* amorphous InGaZnO_x (In/Ga/Zn molar ratio 3/1/2), In atom (bonded to 4 O and 1 H; to 5 O without the defect; 2.02 Å from the defect) at an O vacancy holding one H (charge +1; as H on metal; the missing O was bonded to 3 In and 1 Zn; nearest metals Zn at 1.8 Å, In at 2.1 Å, In at 2.5 Å, In at 2.6 Å and Zn at 3.6 Å): HSE06 on r2SCAN geometries (remark: such values missed their lab check, which had only other elements; a learned potential made the glass) quadrupole coupling C_Q of ¹¹⁵In 146 MHz
* gas-phase reaction Ti(NMe2)3(dmae) → Ti(NMe2)3 + dmae, dmae: 2-dimethylaminoethoxo: a collision-limit estimate on ωB97M-V//PBE0-D3(BJ) (remark: not checked against measurements; unsure, as CCSD(T) disagrees) log10 of an upper bound on the high-pressure rate constant in s⁻¹ (200 °C) -26.3, log10 of an upper bound on the high-pressure rate constant in s⁻¹ (300 °C) -18.0, log10 of an upper bound on the high-pressure rate constant in s⁻¹ (400 °C) -12.2
* HfZrO4 (P21), P on Hf's site, an ordered alloy: DD-RSH-CAM (remark: this method missed its lab check) transition level above valence band (+1/-1) 4.10 eV, transition level below conduction band (+1/-1) 2.64 eV
* BCl3* dissociation to BCl2* + Cl* on B/Mo(321) with 23.4 B atoms/nm², periodic surface cell of 1.11 square nanometres: harmonic transition-state theory on RPBE//rev-vdW-DF2 (remark: the layer has a lower arrangement that the search missed; the saddle has no imaginary mode on a rigid slab; the surface itself rearranges; counts from the reactant's rearranged layer) log10 of the reaction probability per collision from the gas (300 °C) -7.0
* β-Si3N4, complex formed by a missing silicon atom and oxygen at an interstitial site, charge -3, spin 1/2, about Cs symmetry, nucleus: N with 2 Si at 1.61 to 1.62 Å, 3.65 Å from the atom with the most spin: HSE06 net p spin on the atom (in its PAW sphere) 0.011 electrons
* polar o-ZrO2 co-doped on the cation sublattice with Sc (12.5%) and Nb (12.5%), stress-free, one Zr24Sc4Nb4O64 SQS, homogeneous ferroelectric reversal along the tetragonal-mediated path: r2SCAN (remark: not checked against measurements) switching barrier 37.2 meV per formula unit, energy of the reversed state relative to the start, with the dopants left in place -0.5 meV per formula unit, spontaneous polarization (half the charge switched along c) 52.0 μC/cm²
* wurtzite AlN, substitutional zinc on the aluminum site, M_tot = 1 μ_B at q = 0, M_tot = 0 μ_B at q = -1: HISS (remark: this method missed its lab check) transition level above valence band (0/-1) 1.29 eV, transition level below conduction band (0/-1) 5.33 eV; vs experiment: AlN (wurtzite, P63mc): defect level above the valence band 0.74 eV (film, for Zn, acceptor, photoluminescence)
* CH3F adsorbed on CoAl(110) exposing both Al and Co atoms: detailed balance with unit sticking on r2SCAN+rVV10//rev-vdW-DF2 (remark: the same calculation in rev-vdW-DF2 missed its lab check on binding energies; the slab's lower magnetic state isn't used) log10 of the desorption rate constant in s⁻¹ (200 °C) 12.1, log10 of the desorption rate constant in s⁻¹ (300 °C) 12.4, log10 of the desorption rate constant in s⁻¹ (400 °C) 12.5
* zinc blende InP (F-43m), tantalum at an interstitial site: HSE06 (remark: a lower state may be missing; spin-orbit coupling matters here, and is left out; less sure for a partly filled d or f shell; a charge may not be stable; this method missed its lab check) transition level above valence band (+4/+3) 0.62 eV, transition level below conduction band (+4/+3) 0.80 eV, transition level above valence band (+3/+2) 0.63 eV, transition level below conduction band (+3/+2) 0.78 eV
* gas-phase dissociation ZnEt⁺ → Zn⁺ + C2H5: ωB97M-V//ωB97X-D3(BJ) (remark: not checked against measurements) dissociation energy at 0 K 2.87 eV
* underdense amorphous InGaZnO4 of density 4.75 g/cm³, O atom (bonded to 3 Ga; to 3 Ga and 1 Zn without the defect; 3.82 Å from the defect) at an O vacancy holding one H (charge -1; as H on metal; the missing O was bonded to 2 In and 1 Ga; nearest metals Ga at 1.9 Å, In at 2.0 Å, In at 2.2 Å, Zn at 3.3 Å and Zn at 3.4 Å): r2SCAN (remark: such values missed their lab check; a learned potential made the glass; the structure isn't a minimum in HSE06; metals trap two of the electrons, and in HSE06 such forms are almost never as stable as charge +1) quadrupole coupling C_Q of ¹⁷O 5.51 MHz, field-gradient asymmetry η 0.46
* 180° (100) wall between ferroelectric domains of Pca21 orthorhombic Hf0.5Zr0.5O2, with the tetragonal pattern reversed and the polar layers in register, cations ordered in planes that alternate along c, at -3% biaxial strain across the polar axis: r2SCAN (remark: not checked against measurements) wall energy 122.8 mJ/m², barrier for the whole wall to move one step (with oxygen crossing the cation plane) 53.7 mJ/m², change in polarization across the wall (with oxygen crossing the cation plane) 131.4 μC/cm²
* P21/c monoclinic phase of Hf0.5Zr0.5O2 with Sr dopants at 3.12% of cation sites and charge-neutralizing O vacancies at 1.56% of sites, +3% biaxial strain relative to the polar phase's (111) plane, lowest-energy orientation for this phase, one Zr16Hf15SrO63 SQS cell: r2SCAN+rVV10 density 7.926 g/cm³, effective polar phonon frequency 331 cm-1
* clean Ge(100)-p(2×2) with buckled dimers, reaction HfCl3* → HfCl2* + Cl* (further dissociation; following HfCl4 → HfCl3* + Cl*; the grafted Hf is bonded to two Ge of the surface), 1.28 nm² simulation cell: r2SCAN+rVV10 (remark: other bonds change too) zero-point correction to the reaction energy 0.01 eV
* gas-phase reaction ScHCl2 → ScCl2 + H: ωB97M(2)//PBE0-D3(BJ) (remark: not checked against measurements) bond dissociation enthalpy at 298 K 286.0 kJ/mol
* TiO2 in the anatase structure with Ti-site substitution of 1 Hf per 8 f.u., (001)-oriented film under -2% biaxial strain, space group P-4: HSE06 on r2SCAN+rVV10 geometries (remark: not checked against measurements) calculated band gap 3.93 eV